Simulation summary

intermediate in the gas-phase ligand metathesis GaF3 + AlCl3 → GaClF2 + AlCl2F, total spin 0, having both the existing and the new bonds / ωB97X-D3(BJ) / entropy with respect to the infinitely separated reactants (298 K, 1 bar) -155.7 J/(mol K) / Hirshfeld partial charge summed over the first reactant's atoms -0.06 e
cubic gallium monophosphide, Mo(Ga) center, 1E20 defects/cc, defect charge -1, free-carrier scattering off / PBEsol (partly with r2SCAN force constants) + T-matrix and Boltzmann transport (remark: the same calculation in r2SCAN missed its lab check on dopants that give free carriers; the defect's scattering is probably a little low; from a small supercell, whose images affect the defect strongly) / κ_lat at 300 K with the defect modeled as a pure force-constant perturbation 68.8 W/m·K
gaseous BiCl2, name: bismuth dichloride / ωB97X-D3(BJ) / distance from central Bi to ligand Cl 2.414 Å / angle between two Bi–Cl bonds 98 °
perovskite-structured NaTaO3, (001)-oriented film under +1% biaxial strain, space group P21/m, pseudocubic setting with a ≤ b / DFT (LDA) (remark: not checked against measurements) / lattice constant a 3.885 Å / unit cell parameter b 3.885 Å / lattice constant c 3.833 Å / cell volume per formula unit 57.85 Å^3 / average cation–anion–cation bond angle between linked octahedra 156.6 ° / largest deviation of α, β or γ from 90° 0.7 °
gas-phase dissociative ionization e⁻ + Si(OH)(OtBu)3 → Si(OtBu)3⁺ + OH + 2 e⁻ / PBE0-D3(BJ)//ωB97X-D3(BJ) (remark: not checked against measurements) / thermodynamic threshold energy at 0 K 11.07 eV
W2N [I41/amd], W migration by the vacancy mechanism, self-diffusion / RPBE on r2SCAN geometries (remark: not checked against measurements; may be off by 1 eV or more, as the host rearranges round the W vacancy; the host's order may not be its lowest; two searches gave different forms of the vacancy; activation energies built on it missed their lab check) / barrier to long-range 3D migration 5.56 eV
the gas-phase dissociation InFBr⁻ → InBr + F⁻ / ωB97M-V//ωB97X-D3(BJ) (remark: not checked against measurements) / 0 K dissociation energy 2.69 eV
Al3Y [P6_3/mmc, no. 194], Al(i) center, in an interstitial hole (non-split), lowest formation energy among the sites found / r2SCAN + dilute-defect thermodynamics (remark: not checked against measurements) / Arrhenius formation energy at 300 °C at exact stoichiometry 3.33 eV / apparent activation energy of defect formation at 300 °C for a 0.2 at.% Al excess 2.92 eV / apparent activation energy of defect formation at 300 °C for a 0.2 at.% Y excess 4.08 eV
breakup of the free negative ion WOS⁻ into WS⁻ and O fragments / ωB97M-V//ωB97X-D3(BJ) (remark: not checked against measurements; a ground state's spin is unsure) / 0 K dissociation energy 7.60 eV
wurtzite aluminium nitride, Ca(Al) center, defects of charge -1, no scattering by free electrons or holes, mean over crystal directions / r2SCAN + T-matrix and Boltzmann transport (remark: this method missed its lab check on dopants that give free carriers; the defect's scattering is probably a little low) / lattice thermal conductivity at 300 K for a defect concentration of 1 × 10¹⁷ cm⁻³ 344 W/m·K / κ_lat(300 K) at a defect concentration of 1×10¹⁸ cm⁻³ 335 W/m·K / phonon thermal conductivity at 300 K and a defect density of 1 × 10¹⁹ cm⁻³ 284 W/m·K / κ_L at 300 K with 1 × 10²⁰ defects/cm³ 162 W/m·K / κ_lat(300 K) at a defect concentration of 1×10²¹ cm⁻³ 58.8 W/m·K
α-quartz SiO2(0001) with 9.7 geminal silanols per nm², ordered monolayer of the aminosilane C15H35NOSi (O-H* + R-SiMe2(NMe2) → O-SiMe2R* + HNMe2, R = 11-hydroxyundecyl) / rev-vdW-DF2 (remark: this kind of calculation missed its lab check) / packing density with the lowest energy per molecule among 1.95, 2.44 and 3.25 1.95 molecules/nm²
Si(001)-(2×1) slab with the remaining surface sites passivated by hydrogen, loss peak (mostly the Ge-H stretch of GeH2 bonded to two Si; the higher in wavenumber of 2 such) in the infrared difference spectrum (after less before, reacting groups only, field normal to the surface, 20 cm-1 line width) of the step Cl* + H* → HCl(g) (with both atoms from the first of two neighbouring top atoms that aren't dimerised (SiH-Cl and GeH-H); each site atom also has an outer H), 2.4 nm² supercell / r2SCAN+rVV10 (remark: the product may have lower forms) / harmonic wavenumber 2153 cm^-1
HfZrO4 [Pc], La on Hf's site, polar orthorhombic phase, Hf and Zr in alternate (001) planes, charge +2, spin 3/2, about C1 symmetry, nucleus: Hf with 7 O at 2.01 to 2.20 Å, 2.19 Å from the atom with the most spin / DD-PBE0 on HSE06 geometries (remark: a lower, rearranged state exists; the defect's images may have set the spin's place) / Voronoi spin population of the atom -0.023 electrons
3C-SiC [F-43m], interstitial Li, charge +1, no free-carrier scattering, 1e20 defects/cm³ / PBEsol (partly with r2SCAN force constants) + T-matrix and Boltzmann transport (remark: the same calculation in r2SCAN missed its lab check on dopants that give free carriers; the defect's scattering is probably a little low; may not be converged in the phonon mesh) / suppression of the phonon thermal conductivity at 300 K 24 % / thermal resistivity increment ΔW (300 K) 0.64 m K/kW
wurtzite Ga0.75Sc0.25N with In on 8.33% of the cation sites, stress-free, one quasi-random Ga32Sc12In4N48 cell, uniform polarization reversal through the layered hexagonal structure / DFT-PBEsol (remark: not checked against measurements) / ferroelectric switching barrier 241.9 meV per formula unit / energy of the switched state relative to the initial state, with the dopant sites unchanged 5.1 meV per formula unit / P_sp (half the switching charge along c) 119.6 μC/cm²
isolated neutral P–Sr atom pair, lowest potential curve found, separated-atom asymptote set to zero / scalar-relativistic PBE0 (remark: not checked against measurements) / interaction potential at an internuclear distance of 0.2 Å 10578.7 eV / interaction potential at an internuclear distance of 0.25 Å 6501.1 eV / interaction potential at an internuclear distance of 0.3 Å 4233.6 eV / interaction potential at an internuclear distance of 0.35 Å 2912.0 eV / interaction potential at an internuclear distance of 0.4 Å 2098.9 eV / interaction potential at an internuclear distance of 0.45 Å 1551.8 eV